Calculated properties

[RPBE//r2SCAN+rVV10] InP (111)A (clean, 2x2 reconstruction), neutral Al atom on In's site, surface cell area 1.80 nm² (remark: r2SCAN+rVV10 missed its lab check): ΔE_seg, 5th atomic layer → surface layer (< 0 if favourable) = 0.35 eV, E_seg (atomic layer 5 → 3, negative if favorable) = -0.03 eV